We ran r2SCANh on Cs2HfBr5I (space group I4mm) (-1% uniaxial strain along [110]) and found that its calculated band gap Eg is 3.77 eV.
When ordered CaCdSi0.25Ge0.75 (space group I4mm) is calculated with r2SCAN, the mass density is 5.022 g/cm3, the mean NN distance is 2.904 Å, the lattice constant a is 6.214 Å, the c-axis length is 14.66 Å, the mean interatomic distance between germanium and its 9 nearest neighbouring atoms is 3.018 Å and the mean interatomic distance between silicon and its 9 nearest neighbouring atoms is 3.007 Å.
We ran HSEsol on AgAl4 (space group P-6m2) and found that its calculated band gap Eg is 0.00 eV.
We ran MACE-MPA-0 (machine-learned potential) on LaSrMg4 (space group F-43m) and found that its lowest optical-branch frequency at the BZ center (negative for an imaginary mode) is 77.58 cm⁻¹.
We ran r2SCAN on Nb2IrCu (space group P4/mmm) (lattice fixed to that of Nb2IrPd) (remark: doubtful) and found that its e-ph resistivity at 300 K (I ∥ ab) is 29.20 μΩ-cm, its phonon resistivity ρph parallel to c at T = 300 K is 42.67 μΩ-cm, its electron-phonon coupling parameter is 1.217 and its average distance an electron travels between collisions at 300 K is 2.924 nm.
When ordered Mg0.5Zn0.5Hf0.5Ti0.5N2 (space group P2/m) (under biaxial strain of -1.2% in the (001) plane) is calculated with r2SCAN, the atomic volume is 10.3 Å³/atom.
We ran HSE03 on KNa2TlBr2Cl2 (space group P2/m) (remark: doubtful) and found that its harmonic mean of the directional hole effective masses is 1.229 m₀.
When ordered InP0.75Sb0.25 (space group Amm2) is calculated with LDA, the bulk modulus is 62 GPa.
When La6InAgZn4 (space group I4/mmm) (-1.2% [001] uniaxial strain) is calculated with r2SCAN, the atomic volume is 27.4 Å³/atom.
We ran HSE06 on ZrPdSi2 (space group R-3m) and found that its C13 is 104.9 GPa, its C33 is 181.5 GPa, its C44 is 76.26 GPa, its Poisson's ratio (Hill) is 0.335, its speed of sound (longitudinal, polycrystalline) is 5.909 km/s and its isotropic aggregate VS is 2.941 km/s.
When PtSi2 (space group Cmce) is calculated with r2SCAN+SOC, the N(E) within ~0.4 eV of EF is 0.268 states/eV per atom.
We ran PBEsol on Ca2Ir (space group Fm-3m) (remark: without LO-TO splitting) and found that its highest Γ-point phonon frequency is 212 cm⁻¹.
We ran PET-OMat-S (machine-learned potential) on Pd8NiPt (space group Cmmm) and found that its GH is 46.27 GPa, its VRH Young's modulus is 127.1 GPa, its highest Γ-point phonon frequency of the simulation cell is 211.4 cm⁻¹, its Pd4Ni–Pd4Pt mixing energy (I4/mmm endmembers as reference) is -0.425 meV/atom, its Poisson's ratio (Hill) is 0.373 and its speed of sound (longitudinal, polycrystalline) is 4.315 km/s.
We ran PBEsol on BaCuBSe3 (space group C2/m) (at 6 GPa) and found that its atomic volume is 20.5 Å³/atom.
We ran rev-vdW-DF2 on Zr4ZnSn (space group I422) (remark: doubtful: it includes the strain energy of another functional's geometry) and found that its formation energy per atom is -0.32 eV/atom.
We ran TASK on PbZrO3 (lead zirconate) (space group P21/m) and found that its calculated band gap Eg is 4.13 eV.